With DFT (r2SCAN), we obtain for the (100) surface of NiIrSi2 in Pmn21 (5.2 Å film) a work function of 4.9 eV.
With DFT-PBE, we obtain for a slab cut parallel to the (001) plane of manganese telluride MnTe2 (about 8 Å thick, with titanium in place of the outermost manganese) a work function of 4.9 eV.
Calculations on the (010) face of cerium silicide CeSi in Pnma (thickness t = 3.8 Å) with DFT-PBEsol yield a work function of 2.8 eV.
With DFT (r2SCAN), we obtain for C1 Ge1 Si4 (11-20) in P3m1 (thickness t = 7.2 Å) a work function of 4.9 eV.
Calculations on B2 TiZn (110) in Pm-3m (thickness t = 8.8 Å) with DFT-PBE yield a work function of 3.9 eV.
Calculations on intermetallic NiFe (11-20) in P-6m2 (thickness t = 7.4 Å) with DFT (r2SCAN) yield a work function of 4.1 eV.
Calculations on the (11-20) face of molybdenum phosphide MoP in P-6m2 (thickness t = 4.8 Å) with r2SCAN+rVV10 yield a work function of 4.9 eV.
Calculations on C1 N1 Nb4 (010) in P21/m (thickness t = 9.3 Å) with DFT (r2SCAN) yield a work function of 3.4 eV.
Calculations on the (100) face of titanium nickel germanide TiNiGe2 in Pmn21 (thickness t = 7.7 Å) with DFT-PBEsol yield a work function of 4.4 eV.
Calculations on the (11-20) surface of pilsenite (Bi4Te3) in R-3m (4.4 Å film) with DFT-PBEsol yield a work function of 3.9 eV.
With DFT (r2SCAN), we obtain for the (010) face of calcium zirconium silicide CaZrSi2 in Amm2 (thickness t = 6.1 Å) a work function of 3.8 eV.
Calculations on a (001) film of VW2 (about 13 Å thick ({110} on the underlying cubic axes)) with DFT-PBEsol yield a work function of 4.9 eV.
With AM05, we obtain for As1 Ba2 C1 Sc1 (11-20) in P-6m2 (thickness t = 6.3 Å) a work function of 1.8 eV.
With DFT-PBEsol, we obtain for a slab cut parallel to the (100) plane of intermetallic YMnAl (thickness t ≈ 10 Å (ordered-cell indices)) a work function of 3.7 eV.
With DFT-PBEsol, we obtain for intermetallic Au3CuSn4 (100) in C2/m (thickness t = 10.8 Å) a work function of 4.6 eV.
Calculations on intermetallic YZrPt2 (010) in Amm2 (thickness t = 3.5 Å) with PW91 yield a work function of 2.2 eV.